Simulation summary

Calculations on the (100) CuS2O7 surface in C2/c, no. 15 with r²SCAN+U+rVV10 yield a γ_surf of 0.27 J/m2.

Calculations on the (001) inverse perovskite Ba3GeO surface in Pnma, no. 62 with DFT-r2SCAN yield a γ_surf of 0.51 J/m2.

Calculations on Mo2CCl2 in P-3m1, no. 164 with the single-layer tool (HSE06, on r²SCAN+rVV10's structure) yield an isolated monolayer bandgap (HSE06) of 1.32 eV.

With r²SCAN+rVV10, we obtain for the Ag_{i} defect in CdIn10SnTe12Se6 in P1, no. 1 (remark: may include the filling of a band) an Eb of one added Ag atom of 0.01 eV.

With DFT-PBEsol, we obtain for LuTiSi in P4/nmm a formation energy per atom of -0.70 eV/atom.

Calculations on Mg2CdTe3 in P42/mmc, no. 131 with DFT-HSE06 yield a calculated direct band gap of 2.41 eV and a calculated band-gap energy (incl. SOC) of 2.27 eV.

With r²SCAN+rVV10, we obtain for Ti3Cu2ZnAl6 in P4/mmm, no. 123 a calculated Eg of 0.00 eV.

Calculations on Sc7O6N2 in P-1, no. 2 with DFT-r2SCAN yield a bulk modulus B of 177 GPa.

With DFT-r2SCAN, we obtain for Fe5Zn in P4/mmm, no. 123 a mass density of 7.94 g/cm3, a decomposition energy (negative if stable) of 24 meV/atom, a cohesive energy of 4.12 eV/atom and a density of states at the Fermi level of 0.53 per eV per atom.

With DFT-r2SCAN, we obtain for Ca2Hg3CdO6 in C2/m a rigidity modulus of 15 GPa and an elastic modulus (E) of 42 GPa.

Calculations on Sb(SeO3)F3 in C2/m, no. 12 with vdW-DF-cx yield a net magnetization of 0.00 μ_B/atom.

With DFT-r2SCAN, we obtain for Sc8InS4 in I4/m, no. 87 a bulk modulus B of 81 GPa.

With DFT-r2SCAN, we obtain for PdAu7 in I4/mmm, no. 139 a bulk modulus B of 158 GPa.

With r²SCAN+rVV10, we obtain for Sc5Bi4Te in I4/m, no. 87 a net magnetization of 0.00 μ_B/atom.

With DFT-HSE06, we obtain for Bi6SeO12 in R-3, no. 148 a calculated direct band gap of 3.25 eV and a calculated band-gap energy (incl. SOC) of 2.87 eV.

With DFT-r2SCAN, we obtain for La4Ni3O12 in R-3, no. 148 a mass density of 6.99 g/cm3, a decomposition energy (negative if stable) of 17 meV/atom and a cohesive energy of 5.80 eV/atom.

With DFT-r2SCAN, we obtain for the (21-30) HgBe3Te4 surface in P63mc, no. 186 an ionization potential (IP) of 5.39 eV.

Calculations on Ta14N14H in P-6, no. 174 with DFT-r2SCAN yield an atomic volume of 10.8 A^3/atom.

With r²SCAN+rVV10, we obtain for the (001) In14N9 surface in I-4m2, no. 119 a γ_surf of 0.56 J/m2.

Calculations on Ca2ZnGa in Fm-3m, no. 225 with DFT-r2SCAN yield a bulk modulus B of 40 GPa.

Calculations on SrGe6N8 in Imm2 with DFT-r2SCAN yield a calculated Eg of 3.42 eV.

Calculations on CoHf(BO3)2 in R-3 with r²SCAN+U yield a maximum local moment m_max of 2.66 Bohr magnetons, a net magnetization of 0.00 T and an energy by which FM order is favored over the best competing order of -1 meV per magnetic atom.

Calculations on KAl6O2N5 in P-4m2 with r²SCAN+rVV10 yield a net magnetization of 0.00 μ_B/atom.

With DFT-HSE06, we obtain for Na2SiO3 in P63mc, no. 186 a calculated Eg of 4.95 eV.

With DFT-r2SCAN, we obtain for the (100) ZnCN2 surface in I-4m2, no. 119 an ionization potential (IP) of 5.91 eV.

Calculations on the (110) NiIrGe2 surface in P21/c, no. 14 (no spin) with r²SCAN+rVV10 yield a γ_surf of 2.00 J/m2.

With DFT-r2SCAN, we obtain for the (111) surface of PrNiGe2 in Cmcm (no spin) a γ_surf of 1.21 J/m2.

With r²SCAN+rVV10, we obtain for SrO2·8H2O in P2/c, no. 13 a self-trapping energy EST of a hole of 1.71 eV and a depth of the in-gap state of the self-trapped hole of 3.54 eV.

Calculations on LuInF6 in Pmn21 with DFT-r2SCAN yield a rigidity modulus of 52 GPa and an elastic modulus (E) of 131 GPa.

Calculations on Nb5Ga3Al18 in Cmmm, no. 65 with DFT-r2SCAN yield a formation energy per atom of -0.33 eV/atom.

With DFT-r2SCAN, we obtain for Sr7HgTe7 in P4/nmm, no. 129 an atomic volume of 37.1 A^3/atom.

Calculations on the (01-12) Ba7Bi2O12 surface in R32, no. 155 with r²SCAN+rVV10 yield a γ_surf of 0.93 J/m2.